Within LAK on r2SCAN geometries, an O atom (bonded to 1 In, 1 Ga and 1 Zn at 1.80 to 2.18 Å) in non-crystalline InGaZnO<sub>4</sub> (quenched, defect-free, sample ID 2) (remark: such values missed their lab check; a learned potential made the glass) is found to have an electric quadrupole coupling constant C_Q of the O-17 nucleus of 5.20 MHz.

Within HSE06 on r2SCAN geometries, an O atom (bonded to 3 In at 2.03 to 2.11 Å) in amorphous In-Ga-Zn-O (In:Ga:Zn = 3:1:1) (quenched, defect-free, sample ID 3) (remark: such values missed their lab check; a learned potential made the glass) is found to have an electric quadrupole coupling constant C_Q of the O-17 nucleus of 5.31 MHz.